Simulation summary

ordered CdSe<sub>0.5</sub>Te<sub>0.5</sub> (space group R3m, no. 160), +3% biaxial strain in the (0001) plane by bond-order (force field) -> V/N 32 Å^3/atom
ReMn<sub>2</sub>Si (space group Fm-3m, no. 225) by PET-OMat-S (machine-learned potential) -> V/N 12 Å^3/atom
VNiGeSi (space group Pmn2<sub>1</sub>, no. 31) by PET-OMat-S (machine-learned potential) (remark: without LO-TO splitting) -> highest-frequency Γ mode without LO–TO splitting 335 1/cm
PbSnO<sub>3</sub> (space group P4mm, no. 99), at 4 GPa by GGA-PBE -> enthalpy difference with respect to the Pm-3m structure -21.96 meV per atom
MnSi2 (space group I4/mcm) by GGA-PBEsol -> ρ<sub>calc</sub> 5.037 g/cc, ⟨d<sub>NN</sub>⟩ 2.386 Å, lattice parameter along the a axis 5.637 Å, c 4.610 Å, mean distance d<sub>avg</sub> of the 10 nearest atoms from the Mn site 2.403 Å; vs experimental value: MnSi2 (phase not stated): density = 5.24 g/cm³ (286 K)
PdSiC (space group F-43m, no. 216) by LDA -> formation energy 1.1 eV/atom
CoPd3GeSi3 (space group Pm) by GGA-PBE -> formation energy -0.5 eV/atom
TiHfCN (space group P4/mmm, no. 123), -0.8% biaxial strain in the (100) plane by GGA-PBE -> calculated band gap 0.0 eV
Ga6TeSe2S3, sheet, +1.6% uniaxial strain along a shortest lattice vector by r²SCAN+D3(BJ) (remark: doubtful) -> EA 4.1 eV
ordered GaP<sub>0.5</sub>As<sub>0.5</sub> (space group Ima2, no. 46) by r²SCAN+D3(BJ) (remark: doubtful: it includes the strain energy of another functional's geometry) -> formation energy -0.5 eV/atom
Cs<sub>2</sub>Ni<sub>3</sub>P<sub>2</sub>I<sub>2</sub> (space group Fmm2, no. 42), -1% biaxial strain in the (100) plane by GGA-PBEsol (remark: doubtful) -> harmonic mean of the directional hole effective masses 2.752 m_e
Hf<sub>4</sub>SO<sub>7</sub> (space group P1, no. 1) by SevenNet-l3i5 (machine-learned potential) -> K<sub>0</sub> 132 GPa